HSE06 ΔSCF on r2SCAN geometries predicts that an O atom (neighbours Ga at 1.87 Å (which has 4 O), Zn at 1.89 Å (4 O), In at 2.06 Å (5 O); 3.23 Å from the defect) at an O vacancy (charge 0; the missing O was bonded to 1 Ga and 3 Zn; nearest metals Zn at 1.7 Å, Ga at 1.8 Å, Zn at 2.2 Å, Zn at 3.3 Å and Zn at 3.5 Å) in InGaZnO4 in a low-density amorphous state at 5.53 g/cm³ (remark: not checked against measurements; a learned potential made the glass) has an O 1s BE shift vs. mean O BE of the defect-free film of -0.78 eV.

r2SCAN ΔSCF predicts that an O atom (neighbours In at 2.12 Å (which has 5 O), In at 2.13 Å (5 O), In at 2.21 Å (5 O), In at 2.44 Å (6 O); 1.59 Å from the defect) at an O vacancy (charge +2; the missing O was bonded to 3 In; nearest metals In at 2.3 Å, In at 2.4 Å, In at 2.5 Å, In at 2.8 Å and Ga at 3.7 Å) in amorphous In-Ga-O with In:Ga = 3:1 (remark: not checked against measurements; a learned potential made the glass; without the cell's charged background, about 0.2 eV higher per unit of positive charge) has an O 1s BE shift vs. mean O BE of the defect-free film of 0.45 eV.

PBEsol ΔSCF on HSE06 geometries predicts that an O atom (bonded to 2 Al at 1.69 to 1.73 Å with an angle of 120°; 4.9 Å into the amorphous Al2O3 from the interface at the Ga face (0001) of Al0.25Ga0.75N) in a stack of Al2O3/Al0.25Ga0.75N(0001) interface (remark: atoms' shifts narrowly missed their lab check; one small model of the interface; the glass has partly ordered) has an O 1s core-electron binding energy shift (ΔCEBE), with the a-Al2O3 interior average set to zero of -1.30 eV, an O 1s BE shift due to initial-state effects, relative to the average BE inside the a-Al2O3 layer of -1.24 eV and a screening contribution to the O 1s binding energy shift relative to the average in the amorphous Al2O3 interior of -0.06 eV.

r2SCAN ΔSCF on HSE06 geometries predicts that an O atom (bonded to 2 Si at 1.62 to 1.63 Å with an angle of 123°; 2.1 Å into the amorphous SiO2 from the Si/SiO2 interface at the channel's upper face) in a stack of HfO2 on (001) Si with a nitrided SiO2 IL (remark: atoms' shifts narrowly missed their lab check; one small model of the interface) has an O 1s binding energy shift with respect to the average peak position within the amorphous SiO2 on the upper surface of the channel of -0.25 eV.

PBEsol ΔSCF on r2SCAN geometries predicts that an arsenic substitutional on oxygen in c-In2O3 (charge +1, atom: O with 1 As at 1.88 Å and 2 In at 2.20 to 2.21 Å, 1.9 Å from the defect) (remark: such values missed their lab check) has an O 1s core-electron binding energy shift (ΔCEBE) relative to the pristine lattice of 1.07 eV.

LAK ΔSCF on r2SCAN geometries gives an O atom (neighbours Ga at 1.87 Å (which has 4 O), Ga at 1.91 Å (4 O), Ga at 1.93 Å (4 O); 1.81 Å from the defect) at an O vacancy (charge +2; the missing O was bonded to 2 Ga and 2 Zn; nearest metals Ga at 2.2 Å, Ga at 2.4 Å, Zn at 2.5 Å, Zn at 2.7 Å and Ga at 3.0 Å) in amorphous Ga-Zn-O with Ga:Zn = 5:1 (remark: not checked against measurements; a learned potential made the glass; includes a lasting rearrangement of the glass; without the cell's charged background, about 0.2 eV higher per unit of positive charge) an O 1s BE shift vs. mean O BE of the defect-free film of 1.68 eV.

r2SCAN ΔSCF gives an O atom (bonded to 1 Hf at 2.04 Å and 3 W at 2.09 to 2.16 Å; 1.2 Å outside the electrode's outer plane) in a stack of amorphous HfO2 sandwiched between two W(110) electrodes (remark: atoms' shifts narrowly missed their lab check; one small model of the interface; the stack has a lower, rebuilt form; the shift's zero is unsure by a few tenths of an eV) an O 1s binding energy shift relative to the average in amorphous HfO2 at 3 to 5.5 Å from the metal of 0.93 eV.

LAK ΔSCF on r2SCAN geometries gives an O atom (neighbours In at 2.06 Å (which has 4 O), In at 2.09 Å (5 O), In at 2.25 Å (6 O), In at 2.54 Å (7 O); 2.5 Å from the defect) at an O vacancy holding one H (charge +1; as H on metal; the missing O was bonded to 3 In; nearest metals In at 2.1 Å, In at 2.1 Å, In at 2.6 Å, In at 3.3 Å and Zn at 3.5 Å) in amorphous indium gallium zinc oxide with an atomic ratio of In:Ga:Zn = 2:1:2 (remark: not checked against measurements; a learned potential made the glass; without the cell's charged background, about 0.2 eV higher per unit of positive charge) an O 1s BE shift vs. mean O BE of the defect-free film of 0.40 eV.